[HSE06] Cd4I5Cl (P3m1): computed band gap = 2.56 eV
[r2SCANh] BaO (Cmcm): computed band gap = 3.74 eV; vs measured: BaO (rocksalt, Fm-3m): band gap 4.0 eV
[r2SCAN] lithium gallium sulfide (Li5GaS4) (P2_1/m): ρ = 2.30 g/cm3, formation energy ΔEcp relative to the most competing phases = 15 meV atom⁻¹, E_coh = 3.62 eV/atom
[r2SCAN] RbLi2Sb (Fm-3m): average volume per atom = 25.4 Å3/atom
[r2SCAN] scandium cobalt germanide (ScCoGe) (Pnma): average volume per atom = 15.2 Å3/atom
[r2SCAN] NbCo4Pt3 intermetallic (P-4m2): E_form = -0.26 eV/atom
[PBE] Ru5IrSi4 (P4/mmm), no spin: average volume per atom = 13.0 Å3/atom
[PBE] SrPS3 (P21/c): ρ = 2.88 g/cm3, formation energy ΔEcp relative to the most competing phases = -108 meV atom⁻¹, E_coh = 4.00 eV/atom
[PBE] RbPN2 (R-3m): computed minimum direct energy gap = 2.69 eV
[r2SCAN] calcium nickel manganese oxide (CaNiMn2O5) (P2_1/m): computed band gap = 1.32 eV
[r2SCAN+rVV10] magnesium zinc selenide (Mg3ZnSe4) (P-43m): ρ = 3.75 g/cm3, formation energy ΔEcp relative to the most competing phases = 31 meV atom⁻¹, E_coh = 3.52 eV/atom
[r2SCAN] molybdenum osmium silicide (MoOs5Si4) (P4/mmm): average volume per atom = 13.1 Å3/atom
[r2SCAN+rVV10] gadolinium iron silicide (GdFeSi) (P4/nmm): average volume per atom = 18.2 Å3/atom
[r2SCAN] Ti4Fe3Rh intermetallic (Im-3m): ρ = 7.01 g/cm3, formation energy ΔEcp relative to the most competing phases = 23 meV atom⁻¹, E_coh = 5.14 eV/atom, density of states at the Fermi energy = 0.56 per eV per atom
[r2SCAN] calcium nickel gallium silicide (Ca2Ni4GaSi3) (P4mm): incompressibility = 105 GPa
[r2SCAN+rVV10] TaSCl (P31m): ρ = 6.75 g/cm3, E_coh = 5.47 eV/atom